DFT results

Calculations on SrMg3C8 (Cm, #8) with RPA@r2SCAN (remark: doubtful: the cell and its end members may not have kept one structure) yield an energy of mixing from MgC2 and SrC2 in the C2/m structure of 60.42 meV/atom.